compound, system, experiment, method, conduction-band effective mass [mₑ]
kochkarite (PbBi4Te7), +1.6% uniaxial strain along [11-20], "PbBi4Te7 (P-3m1): electron mass = 0.29 m_e (298 K, effective carrier mass, strongly degenerate n-type, plasma-edge reflectivity)", PBE+D3(BJ), 0.11